Simulation summary

According to ωB97M-V//ωB97X-D3(BJ), the gas-phase ion-pair formation e⁻ + Ta(NtBu)(NEtMe)2 → Ta(NtBu)(NEtMe)⁻ + NEtMe⁺ (rearranged) + e⁻ (remark: not checked against measurements) has a thermochemical threshold at 0 K of 8.42 eV.
At the HSE06 on r²SCAN geometries level, an O atom (bonded to 1 Ga and 3 Zn at 1.90 to 2.00 Å) in amorphous InGaZnO4 of low density (5.24 g/cm³) (defect-free, quenched sample 4) (remark: such values missed their lab check; a learned potential made the glass) shows a ¹⁷O quadrupole coupling C_Q (eQV_zz/h) of 1.72 MHz.
According to rev-vdW-DF2, CHCCHO/Cu(111) has a ΔE_ZPE,ads of 0.04 eV, a net QTAIM charge on the adsorbate of -0.81 e, a Δφ on adsorption at 0.9 nm² per adsorbate of -0.50 eV and a highest adsorbate normal-mode frequency (harmonic approximation) of 2976 cm-1.
According to LAK on r²SCAN geometries, C2/m β-Ga2O3 with 1.67% Cl substitution on the O sublattice (9.5×10²⁰ dopants/cm³) (periodic array of neutral dopants, site beside 3 Ga (1 of them tetrahedral), at the undoped r2SCAN lattice, no spin-orbit coupling) (remark: the same calculation in HSE06 missed its lab check) has a rigid-band electron optical mass along [100] of the dopant-free host at the same carrier concentration of 0.436 m_e, an optical effective mass along b of the undoped host in the rigid-band approximation at the same electron concentration of 0.425 m_e and an optical effective mass perpendicular to the ab plane of the undoped host in the rigid-band approximation at the same electron concentration of 0.419 m_e.
According to ωB97M(2) with measured sublimation enthalpies and rev-vdW-DF2's formation energy of the solid, the reaction Sc(acac)3(g) + 6 Al(CH3)3(g) → Al3Sc(s) + 3 Al(acac)(CH3)2(g) + 4 CH3CCH(g) + 10 H2(g) (acac: acetylacetonate) (remark: the same calculation in ωB97M-V missed its lab check) has a reaction enthalpy ΔH at T = 298 K of 8.71 eV.
According to r²SCAN+rVV10, MoCl5 adsorbed on a full inhibitor layer of 3-hexyne (bound by hexyne + H* → C6H11*; 2.5 per nm²), less one molecule per cell, on a-HfO2 with a surface OH coverage of 6.7 per nm² (slab cell with a surface area of 1.19 nm²) (remark: not checked against measurements; one patch of a glass that a learned potential made) has a non-dissociative adsorption energy (negative if bound) of -1.77 eV.
At the PBE0-D3(BJ)//ωB97X-D3(BJ) level, the exchange reaction CuCl(g) + AlH(CH3)2(g) → CuH(g) + Al(CH3)2Cl(g) (remark: not checked against measurements) shows an enthalpy of reaction at 298 K of -54.6 kJ mol⁻¹.
At the r²SCAN on r²SCAN+rVV10 geometries level, an S atom (bonded to H and C, and to 2 Ru of the surface) of intact adsorbed EtSH on clean RuAl(110) (adsorption density 1.00 nm⁻²) (remark: at best metastable, as a reacted form is lower) shows a ground-state Bader charge of S of -0.06 e, a S Bader charge (core-hole state, incl. hole charge) of -0.30 e and a core-hole-induced increase in the adsorbate's Bader electron count (overestimates CT) of 0.82.
According to PBEsol on rescaled r²SCAN geometries, a freestanding (111) thin film (t = 1.78 nm) of Ir (space group Fm-3m) (8-monolayer film, J ∥ [1-21], 300 K) (remark: not checked against measurements) has a conductance per unit width in the ballistic limit (Fermi energy shifted by -0.2 eV) of 41.2 G₀/nm, a conductance per unit width in the ballistic limit (Fermi energy shifted by -0.1 eV) of 39.5 G₀/nm, a conductance per unit width in the ballistic limit (Fermi energy shifted by +0.1 eV) of 36.8 G₀/nm and a conductance per unit width in the ballistic limit (Fermi energy shifted by +0.2 eV) of 36.2 G₀/nm.
According to r²SCAN + one-dimensional multiphonon theory with HSE06 coupling, C in an interstitial position (C(i)) in quartz (SiO2) (space group P3221) (spin-polarized, total moment 1 μB at charge state -1 and 0 μB at charge state -2) (remark: the repulsion is overstated; depends on where the coupling is taken; such values missed their lab check badly, and real capture can be far faster) has a direct NMP electron capture cross section, 300 K, charge state -1 of 6.5e-22 cm².
At the r²SCAN level, the bcc Mo(110) / 4 atomic planes of bcc Ta(110) / bcc W(110) junction (from bottom to top, strain no more than 2.7%, close-packed rows aligned) (remark: an idealized interface) shows an interlayer distance between Ta and the upper W of 2.28 Å and a closest Ta–W contact distance between the Ta and the overlying W of 2.79 Å.
According to LAK on r²SCAN geometries, an O atom (bonded to 1 Ga and 2 Zn; 3.28 Å from the defect) at interstitial H (charge -1; as a hydroxyl; nearest metals Ga at 2.5 Å, Ga at 2.6 Å, Zn at 2.7 Å, Zn at 2.7 Å and Zn at 3.0 Å) in amorphous multicomponent oxide with In, Ga and Zn cations in a mole ratio of 2:1:2 (remark: such values missed their lab check; a learned potential made the glass; it may ionize in a larger cell; metals trap two of the electrons, and in HSE06 such forms are almost never as stable as charge +1; includes a lasting rearrangement of the glass) has a ¹⁷O quadrupole coupling C_Q (eQV_zz/h) of 4.18 MHz.
At the optB88-vdW//PBE0-D3(BJ) level, the gas-phase reaction Al(CH3O)Cl2 → Al(HCHO)Cl2 + H (remark: not checked against measurements) shows a reaction enthalpy at 298 K of 390.9 kJ mol⁻¹.
At the optB88-vdW//rev-vdW-DF2 level, the reaction CH3N* → CH3* + N* on Co(0001) (remark: not checked against measurements) shows a ΔE of reaction with adsorbates at infinite separation of 0.20 eV.
According to DD-r²SCAN, an Y substitutional on Zr (Y(Zr)) in zircon-type ZrSiO4 (energetically preferred configuration in each charge state) (remark: not checked against measurements) has a lowest principal elastic dipole moment at charge -1 and E_F = E_v (positive sign: defect expands the lattice) of 12.2 eV, a median eigenvalue of P_ij for q = -1 and E_F = E_v (positive = lattice expansion) of 12.2 eV and a largest eigenvalue of the defect force-dipole tensor at charge -1, with the Fermi level at the valence band edge (positive when the defect expands the lattice) of 13.4 eV.
At the r²SCAN level, the Shockley partial with its Burgers vector at 30° to the dislocation line in Si (space group Fd-3m) (Burgers vector 1/6⟨112⟩, line along ⟨110⟩, glide plane (111), core structure: glide set, with its core atoms paired along the line, dipole array with cores 18 Å apart) (remark: not checked against measurements) shows an E_core + E_el + E_SF per unit length of dislocation of 0.423 eV/Å, a pre-logarithmic factor of the dislocation elastic energy of 0.174 eV/Å and a ΔV/L of the dislocation of 1.1 Å³/Å.
At the DD-RSH-CAM level, Ge on Se's site in 2H-MoSe2 (space group P63/mmc) shows an emission FWHM at room temperature for electron capture in charge state 0 of 0.19 eV.
According to rev-vdW-DF2, an ordered monolayer of the phosphonic acid C4H11O3P (R-PO(OH)2 → RPO3H* + H*, R = butyl, H* on a surface anion) on bare wurtzite ZnO(10-10) (surface density 3.98 molecules per nm², 2 in each cell) (remark: this kind of calculation missed its lab check; a proton has passed between the heads, so the equation gives their average form) has a height of the monolayer's topmost atom above that of the uncoated surface, excluding hydrogen atoms of 6.9 Å.
At the optB88-vdW//rev-vdW-DF2 level, the reaction C2H2* → 2 CH* on Ru(0001) precovered with 3.9 O per nm² (1.02 nm² cell) (remark: not checked against measurements) shows a ΔE of reaction with adsorbates at infinite separation of 0.01 eV.
At the r²SCAN+rVV10 level, the reaction NH3(g) + CH3* → NH2* + CH4(g) (exchange with a surface group; the molecule's H atom bonds to the surface group's C atom, and the rest of the molecule stays on the surface) at a surface Al atom next to N on otherwise clean GaN(10-10) surface (neighbouring N capped by H, 1.32 nm² simulation cell) (remark: not checked against measurements) shows an energy barrier measured from the adsorbed state of 1.32 eV, an apparent barrier referenced to separated reactants of -0.41 eV and a reverse activation energy from the adsorbed products of 0.77 eV.
According to ωB97M-V//ωB97X-D3(BJ), the gas-phase dissociative ionization e⁻ + MoF(OH) → Mo(OH)⁺ + F + 2 e⁻ (remark: not checked against measurements) has a thermochemical threshold at 0 K of 12.80 eV.
At the HSE06 on r²SCAN+rVV10 geometries level, a free-standing (101) slab of tetragonal (P42/nmc) Hf0.5Zr0.5O2 with 2 cation layers (orientation referred to a 3.6 Å × 3.6 Å × 5.2 Å cell, cation planes alternately Hf and Zr, 4 surface O per 45 Å² on each face replaced with 2 F apiece) (remark: not checked against measurements; the film left that phase as it relaxed, and what it became depends on the search; the phase may yet survive in DFT) shows a surface excess energy per unit area, averaged over the top and bottom surfaces and referenced to the crystal and free HF and H2O at 0 K of -1.162 J m⁻², a relative energy (references: monoclinic P21/c bulk, free HF and free H2O, 0 K) of -692.6 meV per cation, a ΔE_rxn per O exchanged for 2 F (clean-slab reference, HF consumed, H2O formed, negative if favored) of -1.606 eV and a magnitude of the vacuum-level step across the film of 0.00 eV.
According to HSE06, O vacancy near the amorphous Al2O3/amorphous InGaZn4O7 interface (0.2 Å into the amorphous Al2O3 from interface 1, total charge 0, reaction: the O vacancy + H2 → 2 H on its cations) (remark: one path at one site in one model; not checked against measurements) has a forward barrier height of 0.62 eV, a reverse activation energy of 1.47 eV and an energy of reaction (final minus initial state) of -0.84 eV.
According to ωB97M-V without VV10//ωB97X-D3(BJ), gaseous TiI2 (name: titanium diiodide) (remark: not checked against measurements) has a mean static electronic polarisability of 16.1 Å3.